[HSE06+D3] triclinic RbSbBrF3 (space group P-1, triclinic): energy of formation = -2.3 eV/atom
[DFT-r2SCAN] hexagonal LaCd2Al3 (space group P6/mmm, hexagonal): energy of formation = -0.2 eV/atom
[DFT-HSE06] Al2TeSe4 (space group I4/m): energy of formation = -0.7 eV/atom
[r2SCAN+rVV10] CsScW2O8 (space group P-3m1): energy of formation = -2.7 eV/atom
[DFT-r2SCAN] tetragonal LaAgOS (space group P4/nmm, tetragonal): energy of formation = -2.2 eV/atom
[r2SCANh] monoclinic CdAl4P4Se (space group Cm, monoclinic): energy of formation = -0.7 eV/atom
[DFT-r2SCAN] rhombohedral In2Ga3 (space group R-3m, rhombohedral): energy of formation = 0.1 eV/atom
[DFT-r2SCAN] YScAl2C2O2 (space group Cm), no spin: energy of formation = -1.9 eV/atom
[DFT-r2SCAN] FeAs2O6 (space group P-31m): energy of formation = -1.4 eV/atom
[DFT-r2SCAN] takedaite (Ca3(BO3)2): energy of formation = -3.1 eV/atom; vs experiment: formation enthalpy -3429.1 kJ/mol (298 K)
[r2SCANh] tetragonal AgGaTe2 (space group I-42d, tetragonal): energy of formation = -0.4 eV/atom; vs experiment: formation enthalpy -119.6 kJ/mol, or -0.3099 eV/atom (298 K, EMF)
[r2SCANh] tetragonal Cu2BeSnTe4 (space group I-4, tetragonal): energy of formation = -0.3 eV/atom
[DFT-HSE06] cubic Mo3Zn3N (space group Fd-3m, cubic): energy of formation = -0.1 eV/atom
[DFT-r2SCAN] La3MgN (space group Pm-3m): energy of formation = -0.7 eV/atom
[r2SCAN+rVV10] monoclinic AsSe2 (space group C2, monoclinic): energy of formation = -0.1 eV/atom
[r2SCAN+rVV10] monoclinic Ca2VN3 (space group C2/c, monoclinic): energy of formation = -1.5 eV/atom
[r2SCAN+U] orthorhombic BeGa2O4 (space group Pnma, orthorhombic): energy of formation = -2.4 eV/atom
[r2SCAN+rVV10] monoclinic La2O(CN2)2 (space group C2/c, monoclinic): energy of formation = -1.5 eV/atom
[DFT-r2SCAN] orthorhombic HoCoGe (space group Pnma, orthorhombic): energy of formation = -0.7 eV/atom
[DFT-r2SCAN] triclinic Pt3S2 (space group P1, triclinic), non-spin-polarized: energy of formation = -0.2 eV/atom
[r2SCAN+rVV10] high-temperature hexagonal BaAl2O4: energy of formation = -3.4 eV/atom; vs experiment: BaAl2O4 (P63): formation enthalpy -2326 kJ/mol
[DFT-HSE06] orthorhombic Y2GeP (space group Cmcm, orthorhombic): energy of formation = -1.4 eV/atom
[r2SCAN+rVV10] c-Hf3N4: energy of formation = -1.9 eV/atom
[DFT-r2SCAN] monoclinic Ti8O13 (space group C2/m, monoclinic): energy of formation = -3.2 eV/atom